First-principles data

Within DFT (PBEsol), As substituting for Ge (site 1 of 3) in La2Ni3PtGe4 in C222 (1 in 12) is found to have a substitution energy E_sub of -0.31 eV.
Within DFT (r2SCAN), a Ge-for-P substitution in Zn₂SnSiP₄ in I-4 (1/16 substitution) is found to have a substitution energy E_sub of 1.60 eV.
A Ga-for-Ge substitution in L12 Ni₃Ge (1/8 substitution) was studied in DFT (PBEsol), where its substitution energy E_sub equals 0.05 eV.
A Cl-for-S substitution (site 4 of 5) in Hf₂TaS₅Te in P3m1 (1/20 substitution) was studied in DFT (r2SCAN) (remark: doubtful: it includes the strain energy of another functional's geometry), where its substitution energy E_sub equals 0.08 eV.
Hg substituting for In in zinc-blende InAs in F-43m (1 in 16) was studied in DFT (r2SCAN) (remark: doubtful), where its substitution energy E_sub equals 1.48 eV.
Within vdW-DF3-opt1, a Pb-for-Al substitution in Rh₅Al in Cmmm (1/6 substitution) (remark: doubtful: it includes the strain energy of another functional's geometry) is found to have a substitution energy E_sub of 2.41 eV.
A Na-for-Zr substitution in ZrSi₂ in C2/c (1/10 substitution) was studied in optB88-vdW (remark: doubtful: it includes the strain energy of another functional's geometry), where its substitution energy E_sub equals 3.25 eV.
Within PET-OMat-S (machine-learned potential), a Sn-for-Sb substitution in a sheet of AgSbGa₂S₅ (1/4 substitution) is found to have a substitution energy E_sub of -0.53 eV.
A Mg-for-Ca substitution in CaNbPd₆ in P4/mmm (1/4 substitution) was studied in MACE-MPA-0 (machine-learned potential), where its substitution energy E_sub equals 0.15 eV.
A Si-for-Ge substitution in Rb₂CdGe in Cmcm (1/8 substitution) was studied in DFT (r2SCAN), where its substitution energy E_sub equals 0.50 eV.
A Bi-for-Te substitution (next to 3 As) in Sn₂As₂Te₅ in P-3m1 (1/20 substitution) was studied in DFT (LDA) (remark: doubtful: it includes the strain energy of another functional's geometry), where its substitution energy E_sub equals -0.11 eV.
A Bi-for-Sn substitution in Sr₂Ni₄SnAs₃ in P-4m2 (1/4 substitution) was studied in hybrid DFT (HSE06), where its substitution energy E_sub equals 0.46 eV.
A Cd-for-La substitution (site 2 of 2) in La₂W₂O₉ in P-1 (1/4 substitution) was studied in WC (remark: doubtful: it includes the strain energy of another functional's geometry), where its substitution energy E_sub equals 9.00 eV.
Within PET-OMat-S (machine-learned potential), Mg substituting for Sn in PtCuZn3Sn2 in P63/mmc (1 in 12) is found to have a substitution energy E_sub of -0.43 eV.
A Hf-for-Mo substitution in hexagonal MoTe₂ (1/8 substitution) was studied in PET-OMat-S (machine-learned potential) (remark: doubtful: it includes the strain energy of another functional's geometry), where its substitution energy E_sub equals -0.67 eV.
A Tl-for-Al substitution in Ni₄AlGe in Pmc2₁ (1/4 substitution) was studied in DFT (r2SCAN), where its substitution energy E_sub equals 2.92 eV.
Within AM05, a Ga-for-Cd substitution (site 6 of 7) in MgCd₇SSe₇ in P3m1 (1/21 substitution) (remark: doubtful: it includes the strain energy of another functional's geometry) is found to have a substitution energy E_sub of 0.78 eV.
Se substituting for Cl in K2MnCl6 in Fm-3m (1 in 24) was studied in DFT (PBEsol), where its substitution energy E_sub equals 2.37 eV.
Within hybrid DFT (HSE06), Si substituting for Ge (site 2 of 3) in Sr2Pd3InGe4 in C222 (1 in 12) is found to have a substitution energy E_sub of -0.02 eV.
Within PET-MAD-S 1.6 (machine-learned potential), a Cd-for-Sn substitution (next to 2 Ag, 1 Au and 3 Pd) in Pd₃Au₂AgSn₆ in C2/m (1/18 substitution) is found to have a substitution energy E_sub of 0.15 eV.
An Ag-for-Al substitution in Pt₂CuAl in P4/mmm (1/8 substitution) was studied in r²SCAN+rVV10, where its substitution energy E_sub equals 2.58 eV.
An Ag substitutional (site 1 of 2) in Ge in P4₃2₁2 (1/48 substitution) was studied in vdW-DF2 (remark: doubtful: it includes the strain energy of another functional's geometry), where its substitution energy E_sub equals 1.32 eV.
Within hybrid DFT (HSE06), Li substituting for Zr in ZrGeO4 in I41/a (1 in 8) (remark: doubtful: it includes the strain energy of another functional's geometry) is found to have a substitution energy E_sub of 14.00 eV.
Within DFT (r2SCAN), a B-for-C substitution in alpha-Nb₂C in Pnma (1/8 substitution) is found to have a substitution energy E_sub of 0.97 eV.